{"formula": "BaRh2In5", "case": "(010) film, approximately 8 Å thick, indexed in the unit cell of the ordered structure", "xc": "MS-PBEl", "WF [eV]": 3.5}